Pt2Co4NiIr3Al10 (space group Cm) was studied in MACE-MPA-0 (machine-learned potential) (remark: doubtful: the cell and its end members may not have kept one structure), where its E_mix (ref. PtCo₂Ni₂Al₅ and PtCo₂Ir₂Al₅, both R3m) equals 5.407 meV/atom.